First-principles data

With r²SCAN+rVV10, we obtain for a zero-bias MIM junction of FE Hf0.5Zr0.5O2(111) (Pca2_1) with Ru(0001) on both sides (6 cation planes thick, ordered alloy, hcp Ru strained to fit the film, abrupt single-domain model, polarization counted from cubic fluorite, with Ge in place of all the outermost cations at its top interface, polarized away from the top interface, at the interface that the polarization points toward) (remark: not checked against measurements) a distance from the film's outermost cations to the electrode's first plane of 2.84 Å, a buckling of the electrode's first plane of 0.17 Å, a Bader charge of the nearer half of the electrode of -0.52 e/nm², a mean Bader charge of the film's outermost O of -1.27 e and a greatest height of the film's O beyond its outermost cations of 0.82 Å.
Calculations on a shorted Al0.86Sc0.14N thin-film capacitor (wurtzite structure, (0001) orientation) with MoN(0001) electrodes terminated by nitrogen (8 cation planes thick, ordered alloy with zigzag chains of the rarer cation, NiAs-type MoN strained to fit the film, abrupt single-domain model, at the interface that the polarization points away from) with r²SCAN+rVV10 (remark: not checked against measurements; an electrode reconstructed) yield a distance from the film's outermost cations to the electrode's first plane of 2.08 Å, a buckling of the electrode's first plane of 0.17 Å, a Bader charge of the nearer half of the electrode of -2.62 e/nm², a mean Bader charge of the film's outermost N of -1.57 e and a greatest height of the film's N beyond its outermost cations of 0.70 Å.
With r²SCAN+rVV10, we obtain for a shorted capacitor of polar (Pca21) Hf0.5Zr0.5O2 (001) between Ta-ended TaN(111) electrodes (8 cation planes thick, ordered alloy, rock-salt TaN strained to fit the film, abrupt single-domain model, polarization counted from cubic fluorite, with 1/2 O removed and 1/2 F added for each outermost cation at its top interface, polarized away from the top interface, at the interface that the polarization points toward) (remark: not checked against measurements) a distance from the film's outermost cations to the electrode's first plane of 2.55 Å, a buckling of the electrode's first plane of 0.48 Å, a Bader charge of the nearer half of the electrode of 1.51 e/nm², a mean Bader charge of the film's outermost O of -1.33 e and a greatest height of the film's O beyond its outermost cations of 1.39 Å.
With r²SCAN+rVV10, we obtain for a shorted metal-ferroelectric-metal structure of Pca2_1 ZrO2(001) with Ti-terminated TiN(111) as top and bottom electrodes (8 cation planes thick, rock-salt TiN strained to fit the film, abrupt single-domain model, polarization counted from cubic fluorite, with 1/2 F added for each outermost cation at its top interface, polarized away from the top interface, at the interface that the polarization points toward) (remark: not checked against measurements; the film reconstructed here) a distance from the film's outermost cations to the electrode's first plane of 2.60 Å, a buckling of the electrode's first plane of 0.28 Å, a Bader charge of the nearer half of the electrode of 5.71 e/nm², a mean Bader charge of the film's outermost O of -1.42 e and a greatest height of the film's O beyond its outermost cations of 1.52 Å.
With r²SCAN+rVV10, we obtain for a shorted capacitor of tetragonal (P4mm) KNbO3 (001) between LaO-ended LaNiO3(001) electrodes (17 cation planes thick, ending in NbO2, cubic perovskite LaNiO3 strained to fit the film, started as one domain, polarity named as it started, at the interface that the polarization points away from) (remark: not checked against measurements; the film split into two opposed domains, so its polarization and field are only means) a distance from the film's outermost cations to the electrode's first plane of 2.14 Å, a buckling of the electrode's first plane of 0.26 Å, a Bader charge of the nearer half of the electrode of 0.89 e/nm², a mean Bader charge of the film's outermost O of -1.30 e and a greatest height of the film's O beyond its outermost cations of 0.19 Å.
Calculations on a shorted capacitor of polar (Pca21) Hf0.5Zr0.5O2 (001) between Mo(110) electrodes (8 cation planes thick, ordered alloy, bcc Mo strained to fit the film, abrupt single-domain model, polarization counted from cubic fluorite, with Sr in place of all the outermost cations and 1 O removed for each outermost cation at its top interface, polarized toward the top interface, at the interface that the polarization points away from) with r²SCAN+rVV10 (remark: not checked against measurements; the film became distorted at an interface) yield a distance from the film's outermost cations to the electrode's first plane of 2.82 Å, a buckling of the electrode's first plane of 0.26 Å, a Bader charge of the nearer half of the electrode of 3.34 e/nm², a mean Bader charge of the film's outermost O of -1.24 e and a greatest height of the film's O beyond its outermost cations of 1.51 Å.
With r²SCAN+rVV10, we obtain for the Rh(111)/Pca2_1-Hf0.5Zr0.5O2(111)/Rh(111) junction in short circuit (6 cation planes thick, ordered alloy, fcc Rh strained to fit the film, abrupt single-domain model, polarization counted from cubic fluorite, with 1 O removed for each outermost cation at its top interface, polarized toward the top interface, at the interface that the polarization points away from) (remark: not checked against measurements) a distance from the film's outermost cations to the electrode's first plane of 2.84 Å, a buckling of the electrode's first plane of 0.13 Å, a Bader charge of the nearer half of the electrode of 0.78 e/nm², a mean Bader charge of the film's outermost O of -1.23 e and a greatest height of the film's O beyond its outermost cations of 0.94 Å.
With r²SCAN+rVV10, we obtain for a shorted metal-ferroelectric-metal structure of Pca2_1 Hf0.5Zr0.5O2(001) with O-terminated IrO2(100) as top and bottom electrodes (8 cation planes thick, ordered alloy, rutile IrO2 strained to fit the film, abrupt single-domain model, polarization counted from cubic fluorite, with 1 O removed for each outermost cation at its top interface, polarized toward the top interface, at the interface that the polarization points toward) (remark: not checked against measurements; some inner layers became tetragonal or distorted; an electrode reconstructed; the film reconstructed here) a distance from the film's outermost cations to the electrode's first plane of 1.04 Å, a buckling of the electrode's first plane of 0.52 Å and a Bader charge of the nearer half of the electrode of -8.99 e/nm².
Calculations on a shorted capacitor of polar (Pca21) HfO2 (111) between Ru(0001) electrodes (6 cation planes thick, hcp Ru strained to fit the film, abrupt single-domain model, polarization counted from cubic fluorite, with 1/2 O added for each outermost cation at its top interface, polarized toward the top interface, at the interface that the polarization points toward) with r²SCAN+rVV10 (remark: not checked against measurements) yield a distance from the film's outermost cations to the electrode's first plane of 3.07 Å, a buckling of the electrode's first plane of 0.16 Å, a Bader charge of the nearer half of the electrode of 3.04 e/nm², a mean Bader charge of the film's outermost O of -1.22 e and a greatest height of the film's O beyond its outermost cations of 1.54 Å.
Calculations on a zero-bias MIM junction of FE HfO2(001) (Pca2_1) with Mo(110) on both sides (8 cation planes thick, bcc Mo strained to fit the film, abrupt single-domain model, polarization counted from cubic fluorite, with 1/2 O added for each outermost cation at its top interface, polarized toward the top interface, at the interface that the polarization points away from) with r²SCAN+rVV10 (remark: not checked against measurements) yield a distance from the film's outermost cations to the electrode's first plane of 2.78 Å, a buckling of the electrode's first plane of 0.29 Å, a Bader charge of the nearer half of the electrode of 3.03 e/nm², a mean Bader charge of the film's outermost O of -1.24 e and a greatest height of the film's O beyond its outermost cations of 1.46 Å.
With r²SCAN+rVV10, we obtain for a zero-bias MIM junction of FE ZrO2(001) (Pca2_1) with W(110) on both sides (8 cation planes thick, bcc W strained to fit the film, abrupt single-domain model, polarization counted from cubic fluorite, with 1/2 F added for each outermost cation at its top interface, polarized away from the top interface, at the interface that the polarization points away from) (remark: not checked against measurements) a distance from the film's outermost cations to the electrode's first plane of 3.10 Å, a buckling of the electrode's first plane of 0.27 Å, a Bader charge of the nearer half of the electrode of 5.21 e/nm², a mean Bader charge of the film's outermost F of -0.80 e, a mean Bader charge of the film's outermost O of -1.25 e and a greatest height of the film's F beyond its outermost cations of 1.19 Å.
With r²SCAN+rVV10, we obtain for a shorted capacitor of wurtzite AlN (0001) between Ti-ended TiN(111) electrodes (8 cation planes thick, rock-salt TiN strained to fit the film, abrupt single-domain model, with 1 N added for each outermost cation at its top interface, polarized away from the top interface, at the interface that the polarization points toward) (remark: not checked against measurements; an electrode reconstructed; the film reconstructed here) a distance from the film's outermost cations to the electrode's first plane of 2.24 Å, a buckling of the electrode's first plane of 0.00 Å, a Bader charge of the nearer half of the electrode of 5.64 e/nm², a mean Bader charge of the film's outermost N of -2.41 e and a greatest height of the film's N beyond its outermost cations of -0.61 Å.